Simulation summary

lutetium tetraboride (LuB$_{4}$) (space group P4/mbm), start: PBEsol | G0W0@PBEsol | lifetime of electrons at 2 eV by G0W0 from PBEsol: 12.8 fs | inelastic mean free path of electrons at 2 eV by G0W0 from PBEsol: 10.5 nm | lifetime of holes at 2 eV by G0W0 from PBEsol: 18.0 fs | inelastic mean free path of holes at 2 eV by G0W0 from PBEsol: 5.9 nm | inelastic mean free path of electrons at 5 eV by G0W0 from PBEsol: 1.3 nm
SnBi$_{2}$Sb$_{2}$ (space group P3m1), start: PBEsol | G0W0@PBEsol | lifetime of electrons at 2 eV by G0W0 from PBEsol: 10.0 fs | inelastic mean free path of electrons at 2 eV by G0W0 from PBEsol: 10.5 nm | lifetime of holes at 2 eV by G0W0 from PBEsol: 10.1 fs | inelastic mean free path of holes at 2 eV by G0W0 from PBEsol: 7.6 nm | inelastic mean free path of electrons at 5 eV by G0W0 from PBEsol: 1.7 nm
MnCo3 (space group Fm-3m) | G0W0@PBEsol | lifetime of electrons at 2 eV by G0W0 from PBEsol: 3.2 fs | inelastic mean free path of electrons at 2 eV by G0W0 from PBEsol: 0.9 nm | inelastic mean free path of electrons at 5 eV by G0W0 from PBEsol: 1.0 nm | lifetime of holes at 2 eV by G0W0 from PBEsol: 2.9 fs | inelastic mean free path of holes at 2 eV by G0W0 from PBEsol: 0.5 nm | ratio of majority to minority electrons' paths at 2 eV by G0W0 from PBEsol: 28.7
Fe$_{2}$Pd (space group Cmcm), start: PBEsol | G0W0@PBEsol | lifetime of electrons at 2 eV by G0W0 from PBEsol: 1.9 fs | inelastic mean free path of electrons at 2 eV by G0W0 from PBEsol: 0.8 nm | lifetime of holes at 2 eV by G0W0 from PBEsol: 2.9 fs | inelastic mean free path of holes at 2 eV by G0W0 from PBEsol: 0.5 nm | inelastic mean free path of electrons at 5 eV by G0W0 from PBEsol: 1.2 nm | ratio of majority to minority electrons' paths at 2 eV by G0W0 from PBEsol: 29.6
Fe$_{3}$Ni (space group Pm-3n) | G0W0@PBEsol | lifetime of electrons at 2 eV by G0W0 from PBEsol: 3.0 fs | inelastic mean free path of electrons at 2 eV by G0W0 from PBEsol: 0.8 nm | inelastic mean free path of electrons at 5 eV by G0W0 from PBEsol: 0.8 nm | lifetime of holes at 2 eV by G0W0 from PBEsol: 3.2 fs | inelastic mean free path of holes at 2 eV by G0W0 from PBEsol: 0.4 nm | ratio of majority to minority electrons' paths at 2 eV by G0W0 from PBEsol: 16.9
Mn$_{4}$Fe$_{3}$Co$_{8}$Al (space group Pm-3m), start: PBEsol | G0W0@PBEsol | lifetime of electrons at 2 eV by G0W0 from PBEsol: 4.1 fs | inelastic mean free path of electrons at 2 eV by G0W0 from PBEsol: 1.0 nm | lifetime of holes at 2 eV by G0W0 from PBEsol: 4.0 fs | inelastic mean free path of holes at 2 eV by G0W0 from PBEsol: 0.5 nm | inelastic mean free path of electrons at 5 eV by G0W0 from PBEsol: 1.0 nm | ratio of majority to minority electrons' paths at 2 eV by G0W0 from PBEsol: 20.5
PtAu4 (space group I4/m), start: PBEsol | G0W0@PBEsol | lifetime of electrons at 2 eV by G0W0 from PBEsol: 11.6 fs | inelastic mean free path of electrons at 2 eV by G0W0 from PBEsol: 15.5 nm | lifetime of holes at 2 eV by G0W0 from PBEsol: 5.3 fs | inelastic mean free path of holes at 2 eV by G0W0 from PBEsol: 1.3 nm | inelastic mean free path of electrons at 5 eV by G0W0 from PBEsol: 3.8 nm
Fe$_{2}$CoNi (space group P4/mmm) | G0W0@PBEsol | lifetime of electrons at 2 eV by G0W0 from PBEsol: 2.1 fs | inelastic mean free path of electrons at 2 eV by G0W0 from PBEsol: 1.4 nm | inelastic mean free path of electrons at 5 eV by G0W0 from PBEsol: 1.1 nm | lifetime of holes at 2 eV by G0W0 from PBEsol: 3.2 fs | inelastic mean free path of holes at 2 eV by G0W0 from PBEsol: 0.5 nm | ratio of majority to minority electrons' paths at 2 eV by G0W0 from PBEsol: 23.8
Fe$_{4}$CoNi (space group P4/mmm) | G0W0@PBEsol | lifetime of electrons at 2 eV by G0W0 from PBEsol: 2.5 fs | inelastic mean free path of electrons at 2 eV by G0W0 from PBEsol: 0.8 nm | inelastic mean free path of electrons at 5 eV by G0W0 from PBEsol: 1.1 nm | lifetime of holes at 2 eV by G0W0 from PBEsol: 3.3 fs | inelastic mean free path of holes at 2 eV by G0W0 from PBEsol: 0.5 nm | ratio of majority to minority electrons' paths at 2 eV by G0W0 from PBEsol: 26.6
LuMn3B2 (space group P6/mmm) | G0W0@PBEsol | lifetime of electrons at 2 eV by G0W0 from PBEsol: 3.6 fs | inelastic mean free path of electrons at 2 eV by G0W0 from PBEsol: 1.2 nm | inelastic mean free path of electrons at 5 eV by G0W0 from PBEsol: 0.6 nm | lifetime of holes at 2 eV by G0W0 from PBEsol: 3.2 fs | inelastic mean free path of holes at 2 eV by G0W0 from PBEsol: 0.5 nm | ratio of majority to minority electrons' paths at 2 eV by G0W0 from PBEsol: 2.1
Fe5CoB2 (space group I-4m2), start: PBEsol | G0W0@PBEsol | lifetime of electrons at 2 eV by G0W0 from PBEsol: 3.0 fs | inelastic mean free path of electrons at 2 eV by G0W0 from PBEsol: 0.8 nm | lifetime of holes at 2 eV by G0W0 from PBEsol: 4.5 fs | inelastic mean free path of holes at 2 eV by G0W0 from PBEsol: 0.5 nm | inelastic mean free path of electrons at 5 eV by G0W0 from PBEsol: 0.6 nm | ratio of majority to minority electrons' paths at 2 eV by G0W0 from PBEsol: 12.1
AgZn$_{3}$ (space group Pm-3m), start: PBEsol | G0W0@PBEsol | lifetime of electrons at 2 eV by G0W0 from PBEsol: 12.0 fs | inelastic mean free path of electrons at 2 eV by G0W0 from PBEsol: 19.5 nm | lifetime of holes at 2 eV by G0W0 from PBEsol: 12.8 fs | inelastic mean free path of holes at 2 eV by G0W0 from PBEsol: 15.1 nm | inelastic mean free path of electrons at 5 eV by G0W0 from PBEsol: 4.5 nm
Fe2Ir (space group Cmcm) | G0W0@PBEsol | lifetime of electrons at 2 eV by G0W0 from PBEsol: 2.5 fs | inelastic mean free path of electrons at 2 eV by G0W0 from PBEsol: 1.1 nm | inelastic mean free path of electrons at 5 eV by G0W0 from PBEsol: 1.2 nm | lifetime of holes at 2 eV by G0W0 from PBEsol: 3.7 fs | inelastic mean free path of holes at 2 eV by G0W0 from PBEsol: 0.7 nm | ratio of majority to minority electrons' paths at 2 eV by G0W0 from PBEsol: 10.9
FeCo3 (space group P4/mmm) | G0W0@PBEsol | lifetime of electrons at 2 eV by G0W0 from PBEsol: 2.7 fs | inelastic mean free path of electrons at 2 eV by G0W0 from PBEsol: 2.0 nm | inelastic mean free path of electrons at 5 eV by G0W0 from PBEsol: 1.3 nm | lifetime of holes at 2 eV by G0W0 from PBEsol: 3.3 fs | inelastic mean free path of holes at 2 eV by G0W0 from PBEsol: 0.6 nm | ratio of majority to minority electrons' paths at 2 eV by G0W0 from PBEsol: 15.4
Y$_{2}$MgAu$_{6}$ (space group I4/mmm), start: PBEsol | G0W0@PBEsol | lifetime of electrons at 2 eV by G0W0 from PBEsol: 9.6 fs | inelastic mean free path of electrons at 2 eV by G0W0 from PBEsol: 4.2 nm | lifetime of holes at 2 eV by G0W0 from PBEsol: 11.2 fs | inelastic mean free path of holes at 2 eV by G0W0 from PBEsol: 5.3 nm | inelastic mean free path of electrons at 5 eV by G0W0 from PBEsol: 0.9 nm
fluorite-type cobalt disilicide, start: PBEsol | G0W0@PBEsol | lifetime of electrons at 2 eV by G0W0 from PBEsol: 17.4 fs | inelastic mean free path of electrons at 2 eV by G0W0 from PBEsol: 8.2 nm | lifetime of holes at 2 eV by G0W0 from PBEsol: 5.2 fs | inelastic mean free path of holes at 2 eV by G0W0 from PBEsol: 1.3 nm | inelastic mean free path of electrons at 5 eV by G0W0 from PBEsol: 2.9 nm
Sn$_{4}$Sb$_{3}$ (space group R-3m), start: PBEsol | G0W0@PBEsol | lifetime of electrons at 2 eV by G0W0 from PBEsol: 10.3 fs | inelastic mean free path of electrons at 2 eV by G0W0 from PBEsol: 14.3 nm | lifetime of holes at 2 eV by G0W0 from PBEsol: 7.6 fs | inelastic mean free path of holes at 2 eV by G0W0 from PBEsol: 6.6 nm | inelastic mean free path of electrons at 5 eV by G0W0 from PBEsol: 2.4 nm
Mg$_{2}$Cu$_{3}$Si (space group P6$_{3}$/mmc), start: PBEsol | G0W0@PBEsol | lifetime of electrons at 2 eV by G0W0 from PBEsol: 14.3 fs | inelastic mean free path of electrons at 2 eV by G0W0 from PBEsol: 9.0 nm | lifetime of holes at 2 eV by G0W0 from PBEsol: 12.9 fs | inelastic mean free path of holes at 2 eV by G0W0 from PBEsol: 4.8 nm | inelastic mean free path of electrons at 5 eV by G0W0 from PBEsol: 2.1 nm
CaF2-type nickel disilicide, start: PBEsol | G0W0@PBEsol | lifetime of electrons at 2 eV by G0W0 from PBEsol: 10.6 fs | inelastic mean free path of electrons at 2 eV by G0W0 from PBEsol: 8.1 nm | lifetime of holes at 2 eV by G0W0 from PBEsol: 14.4 fs | inelastic mean free path of holes at 2 eV by G0W0 from PBEsol: 8.5 nm | inelastic mean free path of electrons at 5 eV by G0W0 from PBEsol: 3.5 nm
Ag$_{3}$Zn$_{5}$Al$_{3}$ (space group P3m1), start: PBEsol | G0W0@PBEsol | lifetime of electrons at 2 eV by G0W0 from PBEsol: 17.0 fs | inelastic mean free path of electrons at 2 eV by G0W0 from PBEsol: 16.6 nm | lifetime of holes at 2 eV by G0W0 from PBEsol: 11.8 fs | inelastic mean free path of holes at 2 eV by G0W0 from PBEsol: 11.5 nm | inelastic mean free path of electrons at 5 eV by G0W0 from PBEsol: 3.9 nm
Mn$_{2}$CoPd (space group Fm-3m) | G0W0@PBEsol | lifetime of electrons at 2 eV by G0W0 from PBEsol: 4.4 fs | inelastic mean free path of electrons at 2 eV by G0W0 from PBEsol: 1.6 nm | inelastic mean free path of electrons at 5 eV by G0W0 from PBEsol: 0.9 nm | lifetime of holes at 2 eV by G0W0 from PBEsol: 2.8 fs | inelastic mean free path of holes at 2 eV by G0W0 from PBEsol: 0.7 nm | ratio of majority to minority electrons' paths at 2 eV by G0W0 from PBEsol: 12.4
AgMnSe$_{2}$ (space group I-42d) | G0W0@PBEsol | lifetime of electrons at 2 eV by G0W0 from PBEsol: 2.3 fs | inelastic mean free path of electrons at 2 eV by G0W0 from PBEsol: 0.4 nm | inelastic mean free path of electrons at 5 eV by G0W0 from PBEsol: 0.9 nm | lifetime of holes at 2 eV by G0W0 from PBEsol: 2.4 fs | inelastic mean free path of holes at 2 eV by G0W0 from PBEsol: 0.5 nm
Fe4CoRh (space group P3m1) | G0W0@PBEsol | lifetime of electrons at 2 eV by G0W0 from PBEsol: 3.4 fs | inelastic mean free path of electrons at 2 eV by G0W0 from PBEsol: 1.2 nm | inelastic mean free path of electrons at 5 eV by G0W0 from PBEsol: 1.1 nm | lifetime of holes at 2 eV by G0W0 from PBEsol: 4.7 fs | inelastic mean free path of holes at 2 eV by G0W0 from PBEsol: 0.7 nm | ratio of majority to minority electrons' paths at 2 eV by G0W0 from PBEsol: 25.5
Fe8Co3Ga (space group P4/mmm), start: PBEsol | G0W0@PBEsol | lifetime of electrons at 2 eV by G0W0 from PBEsol: 3.2 fs | inelastic mean free path of electrons at 2 eV by G0W0 from PBEsol: 1.0 nm | lifetime of holes at 2 eV by G0W0 from PBEsol: 4.2 fs | inelastic mean free path of holes at 2 eV by G0W0 from PBEsol: 0.5 nm | inelastic mean free path of electrons at 5 eV by G0W0 from PBEsol: 0.9 nm | ratio of majority to minority electrons' paths at 2 eV by G0W0 from PBEsol: 23.4